- monoclinic Mg2ZrAu2Ga2 (space group #12): LAK density of states within about 0.4 eV of the Fermi level 0.383 states/eV per atom
- tetragonal Zr2Si (dizirconium silicide) (space group #140): WC density of states within about 0.4 eV of the Fermi level 0.614 states/eV per atom
- Ba6GaSb2 (space group P31m), neutral O interstitial, 27-atom cell: AM05 density of states within about 0.4 eV of the Fermi level 0.762 states/eV per atom
- monoclinic MgIrP (space group #14): WC density of states within about 0.4 eV of the Fermi level 0.223 states/eV per atom
- tetragonal Co2HfSi2 (space group #139): DFT-LDA density of states within about 0.4 eV of the Fermi level 0.572 states/eV per atom
- tetragonal Sr3Mg4Y (space group #123), Sr_{i}× center, 32 atoms/cell: r2SCAN meta-GGA density of states within about 0.4 eV of the Fermi level 0.823 states/eV per atom
- tetragonal La2Pd3AgP4 (space group #115), As_{P} center (site 3 of 3), doped with 25% arsenic: optB86b-vdW density of states within about 0.4 eV of the Fermi level 0.357 states/eV per atom
- 6R-tantalum(IV) sulfide (space group #160), Lu_{Ta} center (site 1 of 2), 1 out of 8: r2SCAN+D3(BJ) density of states within about 0.4 eV of the Fermi level 0.420 states/eV per atom